Within vdW-DF-cx, a sheet of HfZrTiSe6 is found to have an EA of 5.4 eV.

A nanosheet of germanium monosulfide was studied in HSEsol, where its EA equals 4.3 eV.

Within DFT-PBEsol, a nanosheet of PtZrS2Se2 (remark: doubtful) is found to have an EA of 5.0 eV.

A nanosheet of gallium telluride (cell parameters taken from GaSe) was studied in DFT-PBE, where its EA equals 3.7 eV.

Within DFT-PBEsol, a nanosheet of SnSSe (remark: doubtful) is found to have an EA of 5.4 eV.

A nanosheet of GaAsP2 was studied in DFT-PBE (remark: doubtful), where its EA equals 5.2 eV.

A nanosheet of ordered In0.5Ga0.5Se (uniaxial ε = +1.6% along the shortest lattice translation) was studied in DFT-PBE (remark: doubtful), where its EA equals 4.5 eV.

A nanosheet of ordered InSe0.5S0.5 was studied in HSE06@PBE (remark: doubtful), where its EA equals 4.2 eV.

A nanosheet of chromium iron bromide CrFeBr6 (ε_biax = +1.6% in plane) was studied in rSCAN (remark: not the ground state), where its EA equals 6.0 eV.

A nanosheet of Bi3SbTe6 (uniaxial ε = +0.5% along the shortest lattice translation) was studied in DFT-r2SCAN (remark: doubtful), where its EA equals 4.4 eV.

A nanosheet of gallium selenide (ε_biax = +1% in plane) was studied in DFT-r2SCAN, where its EA equals 3.8 eV.

A nanosheet of BePO3 was studied in DFT-PBEsol, where its EA equals 3.5 eV.

Within DFT-PBEsol, a nanosheet of ordered AlTe0.5Se0.5 (cell parameters taken from Ga2TeSe) (remark: doubtful) is found to have an EA of 3.7 eV.

A nanosheet of ordered Sn0.5Ge0.5S (cell parameters taken from SnGeSe2) was studied in DFT (LDA) (remark: doubtful), where its EA equals 3.5 eV.

A nanosheet of HfSSe was studied in DFT-PBE, where its EA equals 4.9 eV.

Within DFT-PBE, a nanosheet of LaOBiS2 is found to have an EA of 4.3 eV.

A sheet of Zr2SSe3 was studied in DFT (LDA), where its EA equals 5.9 eV.